Simulation summary

| compound | space group | functional | mixing energy relative to Sr3GeO and Sr3SnO in the Imma structure [meV per atom] | largest normal-mode wavenumber at the simulation cell's Brillouin-zone center [cm⁻¹] |
|---|---|---|---|---|
| orthorhombic GeO2SnSr6 | Imm2 | DFT-PBEsol | 6.842 | 334.8 |